Within DFT-r2SCAN, CaNb3O6 (Immm) is found to have a root-mean-square displacement of Ca along one axis at 298 K of 0.081 angstrom, a root-mean-square displacement of Nb along one axis at 298 K of 0.056 angstrom and a root-mean-square displacement of O along one axis at 298 K of 0.073 angstrom. Holes in Zr3Pt4Sb4 (I-42m) was studied in HSE06 + spin-orbit coupling, where its 600 K Seebeck coefficient when doped to 1e+18 carriers per cubic centimeter equals 648 μV K⁻¹, its 600 K Seebeck coefficient when doped to 1e+19 carriers per cubic centimeter equals 451 μV K⁻¹, its 600 K Seebeck coefficient when doped to 1e+20 carriers per cubic centimeter equals 262 μV K⁻¹ and its 600 K Seebeck coefficient when doped to 1e+21 carriers per cubic centimeter equals 100 μV K⁻¹. Rb2CrF6 (Fm-3m, #225) was studied in DFT-HSE06, where its electronic dielectric constant equals 2.11, its refractive index (RI) equals 1.45, its birefringence equals 0.000, its normal-incidence reflectance below the band gap equals 0.034 and its electronic contribution to the polarizability equals 9.86 Å³ per formula unit. Within DFT-r2SCAN, CuAl3Se5 (P1, #1) (at 300 K) is found to have a median mean free path Λ of thermal energy carriers of 150 nm, a median vg (heat carriers) of 2.6 km s⁻¹ and a median τph (heat carriers) of 55 ps.